crystal	space group	case	method	remark	result
hexagonal ZrS2	P63mc, #186	-	r2SCAN+SOC	The undoped crystal's own electrons and holes change the coefficient by 10 μV/K or more up to 10¹⁸ per cm³ at 900 K, and the second set's often at heavier doping and lower temperature too. Those values hang on the gap, and on giving electrons and holes the same relaxation time. r2SCAN usually makes a gap too narrow. HSE06 gives these bands a gap of 1.77 eV	thermopower of the undoped material at 600 K assuming DOS-proportional scattering 461 μV/K; thermopower of the undoped material at 900 K assuming DOS-proportional scattering 296 μV/K
orthorhombic Bi2OS2	Cmc21, #36	-	DFT (r2SCAN)	-	lattice vibrational free energy at 50 K 32 meV per atom; lattice vibrational free energy at 100 K 27 meV per atom; lattice vibrational free energy at 200 K 5 meV per atom; lattice vibrational free energy at 298 K -27 meV per atom; lattice vibrational free energy at 600 K -168 meV per atom; lattice vibrational free energy at 1000 K -414 meV per atom
Ruddlesden–Popper Ca3Mn2O7	Cmc21, #36	T/K = 600	r2SCAN+U	-	median phonon MFP for thermal transport 16 nm; thermal-conductivity-weighted median phonon group velocity 4.3 km s⁻¹; median lifetime of heat-carrying phonons 3.6 ps
orthorhombic BiCu2O2(PO4)	Pnma, #62	T/K = 600	DFT (r2SCAN)	-	50% thermal conductivity accumulation frequency at 100 nm grain size 81 cm-1; 90% thermal conductivity accumulation frequency at 100 nm grain size 468 cm-1
MnAsO4	P21/c	at 300 K	r2SCAN+U	-	50% thermal conductivity accumulation frequency at 100 nm grain size 90 cm-1; 90% thermal conductivity accumulation frequency at 100 nm grain size 315 cm-1
cubic Ca2Sb2O7	Fd-3m, #227	electrons as charge carriers	r2SCAN+SOC	The undoped crystal's own electrons and holes change the coefficient by 10 μV/K or more up to 10¹⁸ per cm³ at 600 K and up to 10¹⁹ at 900 K, and the second set's often at heavier doping and lower temperature too. Those values hang on the gap, and on giving electrons and holes the same relaxation time. r2SCAN usually makes a gap too narrow. HSE06 gives these bands a gap of 1.44 eV	Seebeck coefficient (1e+18 cm⁻³ doping, 600 K) -392 μV/K; Seebeck coefficient (1e+19 cm⁻³ doping, 600 K) -235 μV/K; Seebeck coefficient (1e+20 cm⁻³ doping, 600 K) -84 μV/K
trigonal SrAlRuO6	P312, #149	-	DFT (r2SCAN)	-	lattice vibrational free energy at 50 K 70 meV per atom; lattice vibrational free energy at 100 K 68 meV per atom; lattice vibrational free energy at 200 K 59 meV per atom; lattice vibrational free energy at 298 K 42 meV per atom; lattice vibrational free energy at 600 K -43 meV per atom; lattice vibrational free energy at 1000 K -211 meV per atom
monoclinic Ba2LaSbO6	C2/m, #12	free holes	HSE06+SOC	The holes are so heavy that they may hop rather than move in bands, which the calculation assumes	Seebeck coefficient (1e+18 cm⁻³ doping, 300 K) 802 μV/K; Seebeck coefficient (1e+19 cm⁻³ doping, 300 K) 603 μV/K; Seebeck coefficient (1e+20 cm⁻³ doping, 300 K) 405 μV/K; Seebeck coefficient (1e+21 cm⁻³ doping, 300 K) 204 μV/K
NiV2O6	C2/m	-	r2SCAN+U	-	mean onsite force constant of the nickel atoms 152 N/m; mean onsite force constant of the vanadium atoms 640 N/m; mean onsite force constant of the oxygen atoms 255 N/m
orthorhombic TiGeO4	Cmmm, #65	-	DFT (r2SCAN)	without LO-TO splitting	highest-frequency Γ mode without LO–TO splitting 826 cm-1
monoclinic BaSi2O5	C2/c, #15	free holes	HSE06+SOC	The holes are so heavy that they may hop rather than move in bands, which the calculation assumes	Seebeck coefficient (1e+18 cm⁻³ doping, 900 K) 823 μV/K; Seebeck coefficient (1e+19 cm⁻³ doping, 900 K) 625 μV/K; Seebeck coefficient (1e+20 cm⁻³ doping, 900 K) 427 μV/K; Seebeck coefficient (1e+21 cm⁻³ doping, 900 K) 235 μV/K
K4Cu2SbAs	Amm2	at 300 K	r2SCAN+rVV10	-	phonon frequency at which cumulative κ_lat reaches 50% of the total 32 cm-1; phonon frequency at which cumulative κ_lat reaches 90% of the total 81 cm-1
hexagonal BiTeCl	P63mc, #186	-	r2SCAN+rVV10 and r2SCAN	signs depend on the cell's orientation	piezoelectric strain tensor component d15 14.4 pC/N; piezoelectric strain tensor component d31 2.7 pC/N; piezoelectric strain tensor component d33 8.2 pC/N
ScCuSi	Pnma	electrons	r2SCAN+SOC	The undoped crystal's own electrons and holes change the coefficient by 10 μV/K or more up to 10²¹ per cm³ at 300 K, up to 10²¹ at 600 K and up to 10²¹ at 900 K, and the second set's often at heavier doping and lower temperature too. Those values, of which some even have their sign reversed, hang on the overlap, and on giving electrons and holes the same relaxation time. r2SCAN can close a real gap. HSE06 gives these bands no gap	Seebeck coefficient (1e+18 cm⁻³ doping, 300 K) 9 μV/K; Seebeck coefficient (1e+19 cm⁻³ doping, 300 K) 9 μV/K; Seebeck coefficient (1e+20 cm⁻³ doping, 300 K) 8 μV/K; Seebeck coefficient (1e+21 cm⁻³ doping, 300 K) -1 μV/K
orthorhombic MnScAlS4	Imma, #74	T/K = 300	DFT (r2SCAN)	-	lattice thermal conductivity (κl) along [100] 6.2 W m-1 K-1; κL along b 6.8 W m-1 K-1; lattice part of the thermal conductivity along c 6.1 W m-1 K-1
Sr5(PO4)3Cl	P63/m	at 300 K	DFT (r2SCAN)	-	phonon frequency at which cumulative κ_lat reaches 50% of the total 41 cm-1; phonon frequency at which cumulative κ_lat reaches 90% of the total 139 cm-1